{"formula": "(100) Ni3Ga2GeSi3 surface", "sg": "Cmce, No. 64", "case": "no spin", "xc": "r2SCAN meta-GGA", "remark": "perhaps lowered by a distortion", "surface energy σ [J/m2]": 1.15}
{"formula": "(0001) Hf6Pb3C4 surface", "sg": "P6_3/mmc, No. 194", "xc": "DFT (PBEsol)", "surface energy σ [J/m2]": 0.23}
{"formula": "CsRbSc6Hf4N12", "sg": "P2/m", "case": "(001) surface", "xc": "r2SCAN meta-GGA", "surface energy σ [J/m2]": 0.25}
{"formula": "Cd4Ta2O9", "sg": "P21/c", "case": "(20-1) surface", "xc": "r2SCAN meta-GGA", "surface energy σ [J/m2]": 1.12}
{"formula": "(012) orthorhombic Cr2B surface", "xc": "r2SCAN meta-GGA", "surface energy σ [J/m2]": 3.29}
{"formula": "(01-18) Cd6Te5S surface", "sg": "P3m1, No. 156", "xc": "r2SCAN+rVV10", "surface energy σ [J/m2]": 0.37}
{"formula": "(101) Hf3BO surface", "sg": "Pnma, No. 62", "xc": "r2SCAN meta-GGA", "surface energy σ [J/m2]": 2.29}
{"formula": "(10-1) ZnBe4Se5 surface", "sg": "P2_1, No. 4", "xc": "r2SCAN+rVV10", "surface energy σ [J/m2]": 0.62}
{"formula": "(110) CoGeO4 surface", "sg": "Cmmm, No. 65", "xc": "r2SCAN meta-GGA", "surface energy σ [J/m2]": 1.18}
{"formula": "(010) WPt3 surface", "sg": "Pmmn, No. 59", "xc": "r2SCAN meta-GGA", "surface energy σ [J/m2]": 2.06}
{"formula": "(11-20) MgZn2O3 surface", "sg": "P6_3mc, No. 186", "xc": "r2SCAN meta-GGA", "surface energy σ [J/m2]": 1.28}
{"formula": "(110) BaGa2Se3S surface", "sg": "Ama2, No. 40", "xc": "r2SCAN meta-GGA", "surface energy σ [J/m2]": 0.27}
{"formula": "(111) ScTiW2 surface", "sg": "Fm-3m, No. 225", "xc": "r2SCAN meta-GGA", "remark": "perhaps lowered by a distortion", "surface energy σ [J/m2]": 1.58}
{"formula": "Ge2Si", "sg": "I4/mmm", "case": "(103) surface", "xc": "r2SCAN meta-GGA", "surface energy σ [J/m2]": 1.05}
{"formula": "(100) BiScO4 surface", "sg": "P2/c, No. 13", "xc": "r2SCAN meta-GGA", "surface energy σ [J/m2]": 1.08}
{"formula": "ZrNbNi6", "sg": "Pmm2", "case": "(102) surface, no spin", "xc": "DFT (PBEsol)", "surface energy σ [J/m2]": 2.45}